First-principles data

MgZn₇Se₈ in #216, substitutional Ge impurity at the Se site (Ge_Se), ordered alloy, 16e site, 4 Zn neighbours at a mean 2.47 Å; r²SCAN with HSE06 band edges (remark: may be too deep; the host's gap may be too narrow); (2+/+) CTL above the VBM 0.43 eV; (2+/+) CTL below the CBM 2.06 eV; (+/0) CTL above the VBM 0.67 eV; donor ionization energy (+/0) 1.82 eV
reaction Ti(N(CH3)2)2Cl2* → Ti(N(CH3)2)Cl2* + N(CH3)2* on Si-terminated C54-TiSi2(111) precovered with 17.6 Ti per nm², periodic surface cell of 1.36 square nanometres; harmonic transition-state theory on optB88-vdW//rev-vdW-DF2 (remark: the same calculation in rev-vdW-DF2 missed its lab check on clean surfaces' barriers; the program warned about an electronic state; may be too fast, as any rise to the separated fragments isn't counted); log10 γ at 300 °C, γ = reaction probability per gas-surface collision 0.0
I adatom on Si-terminated tetragonal MoSi₂(112) at an initial Cl coverage of 8.1 nm⁻², periodic surface cell of 1.24 square nanometres; r²SCAN+rVV10//rev-vdW-DF2 (remark: the same calculation in rev-vdW-DF2 missed its lab check on clean surfaces; the surface itself rearranges; the layer rearranges into a higher form than its reference, and a lower one may exist; the layer has a lower arrangement that the search missed; may include a further rebuilding of the surface); ΔE_ads (negative for stable adsorption) -1.50 eV; E_ads − E_ads(clean surface), positive if weaker 1.29 eV
one Ge atom adsorbed on bare NiSi(010) (Pnma, b < a and b < c); transition-state theory on RPBE with r²SCAN+rVV10's prefactor (remark: the same calculation in r2SCAN+rVV10 missed its lab check on barriers; probably depends on the cell's size; the thin slab distorts; the surface is metastable, as it has a lower form); hopping rate per path in the second easiest direction at 25 °C 0.0024 s⁻¹; hopping rate per path in the second easiest direction at 100 °C 2.7 s⁻¹; hopping rate per path in the second easiest direction at 250 °C 8500 s⁻¹; hopping rate per path in the second easiest direction at 400 °C 730000 s⁻¹
Ni₂Si in #62, P on Si's site near Si on Ni's site, replacing one 4c Ni atom whose nearest neighbor is Si at 2.32 Å; DFT-r2SCAN (remark: not checked against measurements); ΔE_f relative to substitutional P on the Ni sublattice, at the 4c Ni site with its closest neighbour Si at 2.32 Å -0.49 eV
the reaction PCH3* → CH3* + P* on Cu(111); RPBE//rev-vdW-DF2; activation barrier relative to the adsorbed reactant 1.42 eV
zinc-blende GaSb, substitutional Cr impurity at the Ga site (Cr_Ga), total magnetic moment 3 μB for q = 0 and 4 μB for q = -1; DFT-r2SCAN (remark: may be a broken-symmetry spin state; such barriers missed their lab check, and real ones can be far lower); electron capture barrier from Marcus theory (initial charge state 0) 0.02 eV; Marcus hole-capture barrier, q = -1 0.19 eV
C vacancy with added H near the interface of nitrided SiO2 on the polar faces of 4H-SiC, interface 1, nitrided SiO₂ against the Si face ((0001)) of 4H-SiC, 3.8 Å into the 4H-SiC; HISS (remark: one site in one model; the passivant doesn't stay bonded at the defect; the defect moves or rebonds away from this site; the same calculation in HSE06 missed its lab check); defect level (0/-1) above E_V of 4H-SiC 2.73 eV
polar orthorhombic (Pca21) Hf0.5Zr0.5O2 with N on 1.56% of the anion sites and F on 1.56% of the anion sites, stress-free, one quasi-random Hf16Zr16O62NF cell, uniform polarization reversal with the polar and spacer layers swapping roles; DFT-PBEsol (remark: the same calculation in r2SCAN+rVV10 missed its lab check; another path to the same state is lower; real films switch at far lower fields); forward intrinsic coercive field (maximum-slope estimate from the switching path) 17.5 MV/cm; intrinsic E_c from the steepest slope of the path (backward) 13.5 MV/cm
bare α-Al2O3(0001), surface Al atom (bonded to 3 O, and to O of the adsorbate; 0.2 Å above the adsorbate-free surface's top heavy atom; one of 3 alike) beside intact adsorbed dicobalt hexacarbonyl tert-butylacetylene, coverage 0.73 per nm²; r²SCAN+rVV10 (remark: a bond of the surface opens); smallest bonded Al–O distance 1.70 Å; longest Al-O bond distance 1.71 Å; d(Al–O_ads) 2.04 Å
amorphous In-Ga-Zn oxide (In:Ga:Zn = 10:1:1), O atom (neighbours In at 2.13 Å (which has 4 O), In at 2.21 Å (5 O), In at 2.38 Å (6 O), In at 2.40 Å (5 O); 2.5 Å from the defect) at an O vacancy (charge +2; the missing O was bonded to 4 In; nearest metals In at 2.3 Å, In at 2.5 Å, In at 2.5 Å, In at 3.1 Å and In at 3.6 Å); r²SCAN with a full core hole (remark: such values missed their lab check; a learned potential made the glass); O K-edge NEXAFS onset shift referenced to the same atom without the defect -0.09 eV; O K-edge XAS spectral centroid relative to that of the same atom in the absence of the defect -0.31 eV
amorphous In-Zn oxide (In:Zn = 1:2), In atom (bonded to 5 O; 3.65 Å from the defect) at an O vacancy holding one H (charge +1; as H on metal; the missing O was bonded to 2 In and 2 Zn; nearest metals Zn at 2.0 Å, In at 2.1 Å, Zn at 2.1 Å, In at 2.5 Å and Zn at 2.9 Å); DFT-r2SCAN (remark: such values missed their lab check, which had only other elements; a learned potential made the glass; the sign means little, as η is near 1); ¹¹⁵In nuclear quadrupole coupling constant (C_Q) -108 MHz; quadrupolar asymmetry 0.94
SiOC(CH₃)(CHC(CH₃)(O)) adsorbed on the Ir(100) surface; RPBE//rev-vdW-DF2 (remark: the same calculation in rev-vdW-DF2 missed its lab check); formation energy relative to CH₄(g), H₂O(g), SiH₄(g) and H₂(g) 4.03 eV
hydroxylated monoclinic HfO₂(-111) surface (2.3 terminal OH/nm², 2.3 bridging OH/nm²), In atom (bonded to 3 Cl, and to 2 O of the surface) of intact adsorbed InCl3, surface concentration Γ = 0.76 nm⁻²; r²SCAN ΔSCF on r²SCAN+rVV10 geometries (remark: its lab check passed, but had no case like this; its calibration, in a metal, may not carry over); In 3d5/2 binding energy (referenced to the vacuum level of the adsorbate-free surface, calibrated to one measured line) 450.35 eV
N migration toward the interior of rhodium at its stepped (211) surface, N coverage 1.4 atoms/nm², from the most stable surface site to the most stable subsurface site up to 2.15 Å deep; r²SCAN+rVV10 on rescaled rev-vdW-DF2 geometries (remark: the same calculation in rev-vdW-DF2 missed its lab check; the slab may have a lower magnetic state); overall classical barrier height (ZPE excluded) 1.58 eV
alpha-Bi₂Te₃, substitutional W impurity at the Bi site (W_Bi); G0W0 from r²SCAN + r²SCAN+rVV10 relaxation energies (remark: spin-orbit coupling matters here, and is left out; less sure for a partly filled d or f shell; a charge may not be stable; not converged with the cell's size; not checked against measurements); (3+/2+) CTL above the VBM 0.24 eV